Calculated properties

Task: estimate the PBE result for orthorhombic LaGeSi (Cmcm, #63).
Answer: mass per unit volume 5.46 g cm⁻³, ΔE vs. competing phases 141 meV per atom, cohesive energy 4.71 eV per atom and density of states at the Fermi level 0.65 per eV per atom

Task: estimate the r2SCAN result for tetragonal Pd4K3F13 (I4/mmm, #139).
Answer: E_form -1.93 eV per atom

Q: What does r2SCAN+rVV10 give for K2NiF4-type MgRb2F4?
A: The calculated band gap is 7.32 eV.

Q: What does r2SCAN give for cubic MoCaCs2F6 (Fm-3m, #225)?
A: The largest local moment is 1.15 μ_B and the magnetisation μ0M is 0.00 T.